## α-NbO2, sodium interstitial
HSE06 hybrid DFT results
remark: a lower state may be missing; this method missed its lab check
donor level (0/1+) above Ev: 1.22 eV
donor level (0/1+) below Ec: 0.28 eV

## TiN(100) surface, no adsorbates or surface termination groups, reaction SiH2I2 → SiH2I* + I* (dissociative adsorption), 1.16 nm² cell
r2SCAN+rVV10 results
remark: its electronic state is in doubt
R(Si-I) in the transition-state geometry, bond broken: 3.15 angstrom
lower bound on the imaginary frequency of the transition state: 18 cm^-1

## electron-induced ion-pair dissociation of gaseous WF5(NiPr2) into the WF5⁻ anion and a rearranged NiPr2⁺ cation
r2SCAN-D4//ωB97X-D3(BJ) results
remark: not checked against measurements
Eth (thermochemical, 0 K): 5.79 eV

## [Sn(C3H2O4)(OH)3(H2O)]⁻ in aqueous solution, distorted octahedral, singlet, ligand bound by 2 carboxyl O; ligand, in any protonation state: malonate
ωB97M-V/SMD//B3LYP-D4 with no outer waters results
orbital energy of the HOMO: -10.075 eV
LUMO energy (may be a diffuse state): 0.403 eV
ΔG_solv (implicit solvent): -314.1 kJ mol⁻¹
μ about the COM: 10.21 D

## zircon (ZrSiO4), complex of the oxygen vacancy and the hydrogen interstitial, charge -2, spin 1/2, about C1 symmetry, nucleus: O with 1 Si at 1.62 Å and 2 Zr at 2.19 to 2.21 Å, 3.71 Å from the atom with the most spin
r2SCAN on HSE06 geometries results
remark: in a test radical the isotropic part was over 25% off the all-electron value
isotropic ¹⁷O hyperfine constant A_iso: -8.55 MHz
¹⁷O dipolar hyperfine coupling T (A∥ = a_iso + 2T): -2.38 MHz

## bare (10-10)-oriented AlN surface, ordered monolayer of the thiol C12H23F3S (R-SH → RS* + H*, R = 12,12,12-trifluorododecyl, H* on a surface anion), 3.24 molecules per nm², 1 per cell
rev-vdW-DF2 results
remark: this kind of calculation missed its lab check
film thickness from the topmost atom of the uncoated substrate to the topmost atom of the monolayer, ignoring hydrogen: 12.5 angstrom

## SiO2-on-silicon system with (110) substrate orientation, Si atom (bonded to 2 O at 1.61 to 1.62 Å and 2 Si at 2.31 to 2.35 Å; bonded to the added O; 0.9 Å into the Si from the interface) at interstitial O (charge 0; 0.3 Å into the Si from the interface) in a stack
HSE06 hybrid DFT results
remark: one small model of the interface
IAO partial charge on Si in the ground state: 1.03 e

## a-In–Ga–Zn–O with cation ratio In:Ga:Zn = 3:1:2, O atom (bonded to 1 In and 2 Ga; 3.21 Å from the defect) at interstitial H (charge -1; as a hydroxyl; nearest metals Ga at 2.6 Å, In at 2.7 Å, In at 2.7 Å, Zn at 2.8 Å and Zn at 2.8 Å)
r2SCAN meta-GGA results
remark: not checked against measurements; a learned potential made the glass; metals trap two of the electrons, and in HSE06 such forms are almost never as stable as charge +1; includes a lasting rearrangement of the glass; without the cell's charged background, about 0.2 eV higher per unit of positive charge; with the core hole its sign may differ
initial-state O 1s binding energy relative to the average for oxygen in the defect-free film: 0.67 eV
initial-state chemical shift of the O 1s XPS binding energy from the same atom's defect-free value: -0.07 eV

## a-In–Ga–Zn–O with cation ratio In:Ga:Zn = 1:2:1, O atom (bonded to 2 In and 2 Ga; 2.86 Å from the defect) at an O vacancy holding one H (charge -1; as H on metal; the missing O was bonded to 1 In and 2 Ga; nearest metals Ga at 1.9 Å, In at 2.0 Å, Ga at 2.5 Å, Zn at 2.7 Å and In at 3.1 Å)
r2SCAN meta-GGA results
remark: such values missed their lab check; a learned potential made the glass; metals trap two of the electrons, and in HSE06 such forms are almost never as stable as charge +1; includes a lasting rearrangement of the glass
¹⁷O QCC (C_Q): -2.24 MHz
quadrupolar asymmetry: 0.47

## the reaction Hf(CH3O)(MeCp)2(NH2)* → Hf(CH3OH)(MeCp)2(NH)* on Hf/N-terminated HfN(100)
RPBE//rev-vdW-DF2 results
remark: this method puts whole depositions too far uphill; a pose with a barely broken bond is lower
reaction energy relative to isolated adsorbed species, without coadsorbate interactions: 2.16 eV

## HfO2(001) (monoclinic, clean surface), C atom (bonded to 3 H and Si, and to Hf of the surface) of intact adsorbed SiMe4, coverage 0.95 per nm²
HSE06 ΔSCF on r2SCAN+rVV10 geometries results
remark: not checked against measurements; the surface is metastable, as it has a lower form
core-level C 1s binding-energy shift (relative to C bonded to 3 H and Si in gaseous SiMe4): -0.13 eV

## Cl adatom on single-layer 1T-PtSe2
rev-vdW-DF2 results
remark: not checked against measurements
adatom binding energy relative to the free atom (negative = bound): -1.449 eV